{"compound": "the reaction CH3NH2* → CH3* + NH2* on Si-terminated PtSi(011) (axes b < a < c)", "method": "RPBE//rev-vdW-DF2", "activation barrier from the adsorbed reactant [eV]": 1.81, "energy of the transition state relative to the gas-phase reactant [eV]": 0.91}
{"compound": "the reaction cyclo[C(CH(CH3)2)CHCH2C(CH3)CHCH]* → cymene* + H* on Ru(10-15)", "system": "cymene: p-cymene", "method": "r2SCAN+rVV10//rev-vdW-DF2", "remark": "the same calculation in rev-vdW-DF2 missed its lab check", "activation barrier from the adsorbed reactant [eV]": 0.55}
{"compound": "the reaction MoBr3* → MoBr2* + Br* on Mo(111)", "method": "r2SCAN+rVV10//rev-vdW-DF2", "remark": "the same calculation in rev-vdW-DF2 missed its lab check; the saddle is mainly another motion than the bond's breaking", "activation barrier from the adsorbed reactant [eV]": 0.13}
{"compound": "the reaction Al(CH3)ClI* → Al(CH3)Cl* + I* on Al-terminated Al3Ta(110)", "method": "RPBE//rev-vdW-DF2", "activation barrier from the adsorbed reactant [eV]": 0.27, "energy of the transition state relative to the gas-phase reactant [eV]": -0.91}
{"compound": "the reaction SiBr2Cl* → SiBr2* + Cl* on Si/Ti-terminated C54-TiSi2(131) (axes a < b < c)", "method": "r2SCAN+rVV10//rev-vdW-DF2", "remark": "the same calculation in rev-vdW-DF2 missed its lab check; a reactant or product has no intact minimum; further bonds break past the saddle", "activation barrier from the adsorbed reactant [eV]": 0.18}
{"compound": "the reaction CNH2* → NH2* + C* on N/Ti-terminated TiN(100)", "method": "rev-vdW-DF2", "remark": "this method missed its lab check", "activation barrier from the adsorbed reactant [eV]": 0.71}
{"compound": "the reaction CH3CNCH2* → CH3CNCH* + H* on Al/Ir-terminated IrAl(110)", "method": "r2SCAN+rVV10//rev-vdW-DF2", "remark": "the same calculation in rev-vdW-DF2 missed its lab check", "activation barrier from the adsorbed reactant [eV]": 0.37}
{"compound": "the reaction CH3C(CH2)CH3* → CH3C(CH2)CH2* + H* on Al-terminated RuAl(100)", "method": "r2SCAN+rVV10//rev-vdW-DF2", "remark": "the same calculation in rev-vdW-DF2 missed its lab check", "activation barrier from the adsorbed reactant [eV]": 1.17, "energy of the transition state relative to the gas-phase reactant [eV]": 0.51}